Ta2Cr (space group I4/mmm), (001) surface, 4.8 Å film / PBEsol+DMFT / largest lasting moment of a d shell in the paramagnet: 0.125 μB / largest instantaneous moment of a d shell: 1.747 μB / mass enhancement of the quasiparticles: 1.038
RhSn4 (space group Ccce), (110) surface, 8.3 Å film / HSE06 / density of states within about 0.2 eV of the Fermi level: 0.369 states/eV per atom